DFT results

Q: What does scalar-relativistic Hartree-Fock give for a pair of neutral S and Pb atoms in vacuum (lowest electronic state found, head-on collision, vs. center-of-mass energy) (remark: not checked against measurements)?
A: The closest-approach distance at 300 eV is 0.858 Å, the closest-approach distance at 1000 eV is 0.615 Å and the closest-approach distance at 3000 eV is 0.4285 Å.

Task: estimate the scalar-relativistic LDA result for a pair of neutral K and I atoms in vacuum (lowest electronic state found, head-on collision, vs. center-of-mass energy) (remark: not checked against measurements).
Answer: closest-approach distance at 1000 eV 0.603 Å and closest-approach distance at 3000 eV 0.4102 Å

Q: What does scalar-relativistic Hartree-Fock give for an isolated pair of neutral Ta and W atoms (lowest electronic state found, head-on collision, by centre-of-mass energy) (remark: not checked against measurements)?
A: The closest-approach distance at 300 eV is 0.975 Å, the closest-approach distance at 1000 eV is 0.753 Å and the closest-approach distance at 3000 eV is 0.575 Å.

Task: estimate the scalar-relativistic ωB97M-V result for an isolated pair of neutral Be and Hf atoms (lowest electronic state found, head-on collision, by centre-of-mass energy) (remark: not checked against measurements).
Answer: closest-approach distance at 300 eV 0.575 Å, closest-approach distance at 1000 eV 0.3831 Å and closest-approach distance at 3000 eV 0.2452 Å

Q: What does scalar-relativistic MP2 give for a pair of neutral Cl and Pt atoms in vacuum (lowest electronic state found, head-on collision, vs. center-of-mass energy) (remark: not checked against measurements)?
A: The closest-approach distance at 300 eV is 0.837 Å and the closest-approach distance at 1000 eV is 0.604 Å.

Task: estimate the scalar-relativistic MP2 result for a pair of neutral O and Zn atoms in vacuum (lowest electronic state found, head-on collision, vs. center-of-mass energy) (remark: not checked against measurements).
Answer: closest-approach distance at 1 eV 1.346 Å, closest-approach distance at 3 eV 1.283 Å, closest-approach distance at 10 eV 1.159 Å, closest-approach distance at 30 eV 0.994 Å, closest-approach distance at 100 eV 0.768 Å and closest-approach distance at 300 eV 0.568 Å

Q: What does scalar-relativistic CCSD(T) give for a pair of neutral Sr and Sn atoms in vacuum (lowest electronic state found, head-on collision, vs. center-of-mass energy) (remark: not checked against measurements)?
A: The closest-approach distance at 1000 eV is 0.693 Å and the closest-approach distance at 3000 eV is 0.4866 Å.

Task: estimate the scalar-relativistic MP2 result for a pair of neutral Mg and Te atoms in vacuum (lowest electronic state found, head-on collision, vs. center-of-mass energy) (remark: not checked against measurements).
Answer: closest-approach distance at 1000 eV 0.531 Å

Q: What does scalar-relativistic CCSD(T) give for a pair of neutral C and Na atoms in vacuum (lowest electronic state found, head-on collision, vs. center-of-mass energy) (remark: not checked against measurements)?
A: The closest-approach distance at 1000 eV is 0.2581 Å and the closest-approach distance at 3000 eV is 0.1402 Å.

Q: What does scalar-relativistic PBE0 give for a pair of neutral S and Ba atoms in vacuum (lowest electronic state found, head-on collision, vs. center-of-mass energy) (remark: not checked against measurements)?
A: The closest-approach distance at 1000 eV is 0.584 Å and the closest-approach distance at 3000 eV is 0.3941 Å.

Task: estimate the scalar-relativistic MP2 result for an isolated pair of neutral K and Kr atoms (lowest electronic state found, head-on collision, by centre-of-mass energy) (remark: not checked against measurements).
Answer: closest-approach distance at 1 eV 2.514 Å, closest-approach distance at 3 eV 2.192 Å, closest-approach distance at 10 eV 1.827 Å, closest-approach distance at 30 eV 1.474 Å, closest-approach distance at 100 eV 1.092 Å and closest-approach distance at 300 eV 0.805 Å

Task: estimate the scalar-relativistic LDA result for an isolated pair of neutral Sr and W atoms (lowest electronic state found, head-on collision, by centre-of-mass energy) (remark: not checked against measurements; lacks spin-orbit coupling, which matters here).
Answer: closest-approach distance at 1 eV 2.017 Å, closest-approach distance at 3 eV 1.870 Å, closest-approach distance at 10 eV 1.663 Å, closest-approach distance at 30 eV 1.446 Å and closest-approach distance at 100 eV 1.176 Å